First-principles data

| formula | case | functional | remark | V_bi at D = 0 (top electron barrier minus bottom) [V] |
|---|---|---|---|---|
| orthorhombic (Pca2_1) HfO₂(001) ferroelectric capacitor with Ti-terminated TiN(111) electrodes at zero bias | 8 cation planes thick, rock-salt TiN strained to fit the film, abrupt single-domain model, polarization counted from cubic fluorite, with 1/2 O removed and 1/2 N added for each outermost cation at its top interface | r2SCAN+rVV10 | not checked against measurements; a band edge is near the Fermi level in r2SCAN+rVV10, so carriers may spill into the film; electrons in the film probably pin an interface's barrier; such voltages were far off in lab checks, mostly with the wrong sign | -0.29 |
| Pt(111)/Pca2_1-Hf₀.₅Zr₀.₅O₂(111)/Pt(111) junction in short circuit | 6 cation planes thick, ordered alloy, fcc Pt strained to fit the film, abrupt single-domain model, polarization counted from cubic fluorite, with Ta in place of all the outermost cations and 1/2 O added for each outermost cation at its top interface | PBEsol on r2SCAN+rVV10 geometries | not checked against measurements; an electrode reconstructed; such voltages were far off in lab checks, mostly with the wrong sign | -0.32 |
| orthorhombic (Pca2_1) Hf₀.₅Zr₀.₅O₂(001) ferroelectric capacitor with O-terminated IrO₂(100) electrodes at zero bias | 8 cation planes thick, ordered alloy, rutile IrO2 strained to fit the film, abrupt single-domain model, polarization counted from cubic fluorite, with 1/2 N added for each outermost cation at its top interface | PBEsol on r2SCAN+rVV10 geometries | not checked against measurements; an electrode reconstructed; such voltages were far off in lab checks, mostly with the wrong sign | 0.38 |
| a shorted capacitor of wurtzite AlN (0001) between Pt(111) electrodes | 8 cation planes thick, fcc Pt strained to fit the film, abrupt single-domain model, with 1/3 N added for each outermost cation at its top interface | PBEsol on r2SCAN+rVV10 geometries | not checked against measurements; an electrode reconstructed; such voltages were far off in lab checks, mostly with the wrong sign | -0.64 |
| a shorted capacitor of wurtzite AlN (0001) between Ti-ended TiN(111) electrodes | 8 cation planes thick, rock-salt TiN strained to fit the film, abrupt single-domain model, with 1/3 N removed for each outermost cation at its top interface | r2SCAN+rVV10 | not checked against measurements; sensitive to spin; such voltages were far off in lab checks, mostly with the wrong sign | -0.73 |
| polar tetragonal (P4mm) PbTiO₃(001) slab between the (001) faces of two short-circuited platinum electrodes | 17 cation planes thick, ending in PbO, fcc Pt strained to fit the film, abrupt single-domain model, with Ba in place of all the outermost cations at its top interface | TASK on r2SCAN+rVV10 geometries | not checked against measurements; carriers spilled into the film in r2SCAN+rVV10, so barriers and fields reflect a pinned band edge, not the interface; such voltages were far off in lab checks, mostly with the wrong sign | -0.45 |
| a shorted capacitor of wurtzite AlN (0001) between Ru(0001) electrodes | 8 cation planes thick, hcp Ru strained to fit the film, abrupt single-domain model, with 1/3 H added for each outermost cation at its top interface | PBEsol on r2SCAN+rVV10 geometries | not checked against measurements; sensitive to the k-mesh; such voltages were far off in lab checks, mostly with the wrong sign | -0.01 |
| orthorhombic (Pca2_1) Hf₀.₅Zr₀.₅O₂(001) ferroelectric capacitor with O-terminated RuO₂(100) electrodes at zero bias | 8 cation planes thick, ordered alloy, rutile RuO2 strained to fit the film, abrupt single-domain model, polarization counted from cubic fluorite, with 1/2 O added for each outermost cation at its top interface | RPBE on r2SCAN+rVV10 geometries | not checked against measurements; sensitive to spin; such voltages were far off in lab checks, mostly with the wrong sign | 1.34 |